Calculated properties

Calculations on Mn2NbSi (No. 225) with DFT-r2SCAN yield a colour CIELAB (L*) of 75, a colour CIELAB (a*) of -2, a colour CIELAB (b*) of -4 and a colour CIELAB (C*) of 4.
Calculations on BiF5 (No. 15) with r2SCAN+rVV10 yield a gap slope with pressure of -47.9 meV/GPa, a calculated gap slope with log volume of 0.96 eV, a calculated least direct gap slope with log volume of 1.30 eV and a hydrostatic bulk modulus of 20.1 GPa.
With DFT-r2SCAN, we obtain for Zr2Cr3Si (No. 63) (remark: metallic, and in good metals electrons carry most of the heat) a bulk over shear modulus of 1.46, a longitudinal sound speed of 5.69 km/s, a transverse sound speed of 3.40 km/s, a mean sound speed of 3.77 km/s, a Debye temperature of 442 K and a minimum lattice thermal conductivity of 1.1 W/(m K).
With DFT-r2SCAN, we obtain for CaLa2PdPt2Sn3 (No. 38) a resistivity times mean free path along worst axis of 44.7 ×10⁻¹⁶ Ω m².
With r2SCAN+rVV10, we obtain for Cs2Sc2TeSe3 (No. 156) a nearest neighbours (Sc–Se) of 2.75 Å, a nearest neighbours (Sc–Te) of 2.91 Å and a nearest neighbours (Cs–Se) of 3.53 Å.
With DFT-r2SCAN, we obtain for Nd3SbO7 (No. 63) (remark: 4f levels left out) a gap slope with pressure of 33.3 meV/GPa, a calculated gap slope with log volume of -4.58 eV, a calculated least direct gap slope with log volume of -4.64 eV and a hydrostatic bulk modulus of 137 GPa.
Calculations on PdRh2Te2 (No. 72) with DFT-r2SCAN yield a field gradient Vzz (Pd) of -9.60 ×10²¹ V/m², a field gradient's asymmetry (Pd) of 0.50, a quadrupole coupling size (Pd) of 153 MHz, a highest NQR line (Pd) of 44.0 MHz, a field gradient Vzz (Rh) of 5.36 ×10²¹ V/m² and a field gradient's asymmetry (Rh) of 0.26.
Calculations on Sr5RhAu2 (No. 15) with DFT-r2SCAN yield a states at Fermi level with spin-orbit coupling of 0.53 per eV per atom.
With r2SCAN+rVV10 shifted to the HSE06 gap, we obtain for NaLiHgBr4 (Imma) an onset of direct absorption at 1 per μm of 2.96 eV, a calculated onset above band gap of 0.05 eV, an onset of direct absorption at 10 per μm of 3.66 eV, a direct absorption at 589 nm of 0.00 per μm and an efficiency of an ideal solar cell 0.5 μm thick by direct absorption of 5.0 %.
With DFT-r2SCAN, we obtain for NbNi4Au (No. 216) a nearest neighbours (Ni–Ni) of 2.36 Å, a nearest neighbours (Nb–Ni) of 2.77 Å and a nearest neighbours (Ni–Au) of 2.77 Å.
With r2SCAN+rVV10, we obtain for Ba7SnBi2O2 (No. 139) a field gradient Vzz (Sn) of -0.64 ×10²¹ V/m², a field gradient's asymmetry (Sn) of 0.00, a field gradient Vzz (Bi) of -12.7 ×10²¹ V/m², a field gradient's asymmetry (Bi) of 0.00, a quadrupole coupling size (Bi) of 129 MHz and a highest NQR line (Bi) of 21.6 MHz.
With DFT-r2SCAN, we obtain for Mg8AgSn2 (C2/m) a volume of 22.3 Å³/atom.
With r2SCAN shifted to the HSE06 gap, we obtain for Tl2TcCl2F4 (C2/m) a refractive index at long wavelengths of 1.90, an electronic permittivity of 3.63, a refractive index at 589 nm of 1.95, a birefringence at long wavelengths of 0.150, a birefringence at 589 nm of 0.176 and a Abbe number of 24.
Calculations on Sc2RhZn3 (No. 166) with DFT-r2SCAN yield an electrons per atom (filled shells, Sc 3d) of 2.0, a band centre from the Fermi level (filled shells, Sc 3d) of -1.81 eV, an electrons per atom (filled shells, Rh 4d) of 8.6, a band centre from the Fermi level (filled shells, Rh 4d) of -2.70 eV, an electrons per atom (filled shells, Zn 3d) of 9.9 and a band centre from the Fermi level (filled shells, Zn 3d) of -7.43 eV.
Calculations on C12H16N4O6S (No. 4) with r2SCAN+rVV10 yield a mean Bader basin volume (C) of 7.0 Å³, a mean Bader basin volume (H) of 4.6 Å³, a mean Bader basin volume (O) of 16.2 Å³, a mean Bader basin volume (N) of 13.8 Å³ and a mean Bader basin volume (S) of 24.5 Å³.
With r2SCAN+rVV10 shifted to the HSE06 gap, we obtain for tetradymite-type Sb2Te2Se a refractive index at 589 nm (across c) of 5.38 and a refractive index at 589 nm (along c) of 7.05.
With r2SCAN+rVV10, we obtain for C9H20O4S2 (No. 2) a mean Bader basin volume (C) of 9.1 Å³, a mean Bader basin volume (H) of 6.2 Å³, a mean Bader basin volume (O) of 17.1 Å³ and a mean Bader basin volume (S) of 6.7 Å³.
With DFT-r2SCAN, we obtain for AmNbO4 (No. 13) a distance to the next valence band of its spin of 0.00 eV.
With DFT-r2SCAN, we obtain for OsAl2 (No. 139) a gap slope with pressure of 1.8 meV/GPa, a calculated gap slope with log volume of -0.37 eV, a calculated least direct gap slope with log volume of -2.13 eV and a hydrostatic bulk modulus of 206 GPa.
Calculations on Sc6Os7Al16 (No. 225) with DFT-r2SCAN yield a unscreened plasma energy of free electrons of 2.55 eV, a lowest plasmon of 19.15 eV, a plasmonic quality −ε1/ε2 at 633 nm of 0.08, a sunlight absorbed by an opaque piece of 44 %, a daylight through a 10 nm film of 33 % and a mean interband ε2 from 800 to 2500 nm of 39.
Calculations on AgCuIn2Te4 (No. 82) with r2SCAN+rVV10 shifted to the HSE06 gap yield a calculated onset above band gap of 0.02 eV, an onset of direct absorption at 10 per μm of 1.95 eV, a direct absorption at 589 nm of 15 per μm and an efficiency of an ideal solar cell 0.5 μm thick by direct absorption of 29.8 %.
Calculations on Y2Pd4GaAl3 (No. 115) with DFT-r2SCAN yield a colour CIELAB (L*) of 83, a colour CIELAB (a*) of 4, a colour CIELAB (b*) of 16 and a colour CIELAB (C*) of 17.
With r2SCAN+rVV10, we obtain for Ga2Te2S (No. 9) a calculated band gap of 0.69 eV.
Calculations on Li3FeV(P2O7)2 (No. 1) with r2SCAN+U yield an electron density of states mass of 19 m_e, an effective density of conduction states at 300 K of 2e+21 per cm³, a distance to the next conduction band of its spin of 1.83 eV, a distance to the conduction bottom of the other spin of 1.27 eV, a hole density of states mass of 16 m_e and an effective density of valence states at 300 K of 1.6e+21 per cm³.
Calculations on C15H10Cl2N4O2 (No. 2) with r2SCAN+rVV10 yield an electrons per atom (filled shells, N 2p) of 3.5, a band centre from the valence band top (filled shells, N 2p) of -4.23 eV, an electrons per atom (filled shells, Cl 3p) of 5.1 and a band centre from the valence band top (filled shells, Cl 3p) of -3.61 eV.
Calculations on Ta4WMn (No. 123) with DFT-r2SCAN yield a resistivity times mean free path along worst axis of 17.4 ×10⁻¹⁶ Ω m².
Calculations on Cs2Ge3Br8 (C2/m) with r2SCAN+rVV10 yield a formation energy of -1.00 eV/atom.
Calculations on Mn9Co7 (No. 221) with DFT-r2SCAN yield an absorption of a small sphere in water (400 to 700 nm) of 10 μm²/μm³ and an absorption of a small sphere in water (700 to 1350 nm) of 5.5 μm²/μm³.
With r2SCAN + spin-orbit coupling, we obtain for NiRh5Zn4 (No. 123) an orbital moments (spins along c, Ni) of 0.077 μB and an orbital moments (spins along a, Ni) of 0.083 μB.
With r2SCAN+rVV10, we obtain for Na3Ac2BiS6 (No. 12) a formation energy of -1.70 eV/atom.
With DFT-r2SCAN, we obtain for Sr2Pd4PtSn3 (No. 115) a states at Fermi level with spin-orbit coupling of 0.54 per eV per atom.
With r2SCAN+rVV10, we obtain for Tl2PbSiO4 (No. 31) a nearest neighbours (Si–O) of 1.62 Å, a nearest neighbours (Pb–O) of 2.24 Å and a nearest neighbours (Tl–O) of 2.43 Å.